1. Mn2Cu4InAl (R-3m, #166): r²SCAN spin polarisation of the current 54 %, lowest plasma frequency of any direction 6.74 eV, highest plasma frequency of any direction 7.01 eV, resistivity times mean free path 10.0 10⁻¹⁶ Ω m², resistivity times mean free path, along the best axis 9.8 10⁻¹⁶ Ω m², resistivity times mean free path, along the worst axis 10.4 10⁻¹⁶ Ω m²
2. YFeSi (P4/nmm, #129): r²SCAN spin polarisation of the current 26 %, lowest plasma frequency of any direction 1.86 eV, highest plasma frequency of any direction 2.41 eV, resistivity times mean free path 24.4 10⁻¹⁶ Ω m², resistivity times mean free path, along the best axis 21.4 10⁻¹⁶ Ω m², resistivity times mean free path, along the worst axis 33.6 10⁻¹⁶ Ω m²